First-principles data

1. La2Ti2SiO9 in C2/m, (11-2) surface, ending in O over O and 2 O, from the bulk band edges: DFT (r2SCAN) electron affinity 3.66 eV
2. tetragonal Cu2InBSe4(102) surface in I-4, tetragonal, terminated by half a plane of Se, with Se and Cu2InBSe2 beneath, from the bulk band edges: DFT (r2SCAN) electron affinity 4.23 eV
3. baddeleyite-type HfO2, N-for-O substitution adjacent to Li in an interstitial position: DFT (r2SCAN) (remark: some electrons of N_O–Li_i(-2) may be the host's own) transition level above valence band (0/-2) 4.81 eV
4. rhombohedral Ba2LaRuO6(11-20) surface in R-3, rhombohedral, terminated by half a plane of O, with O beneath: DFT (r2SCAN) outer atoms move out from slab middle (O) -0.49 Å